[a mean-field microkinetic model on RPBE//rev-vdW-DF2 (worse than guessing on published processes)] thermal ALD of iridium on the Ir(111) surface by sequential exposure to dicarbonyl(cyclopentadienyl)iridium(I) and CH3CH(CH3)OH, doses: 10 Pa for 2 s then 100 Pa for 10 s, with 5 s purges (remark: this model missed its lab check; the precursor already loosens a ligand as it lands; the model has no sink for the precursor's carbon, so any that stays limits growth; no growth of Ir, with solid C favoured; that may be false, as this functional puts deposition too far uphill): net growth per cycle (GPC) of Ir at 200 °C = 0.00 atoms/nm², net growth per cycle (GPC) of Ir at 300 °C = 0.00 atoms/nm², net growth per cycle (GPC) of Ir at 400 °C = 0.00 atoms/nm²